Computed values

## Ca₃Sb₂P [P6₃]
hybrid DFT (HSE06) results
remark: doubtful: it includes the strain energy of another functional's geometry
mixing energy relative to CaP and CaSb in the P-62m structure: 50.03 meV atom⁻¹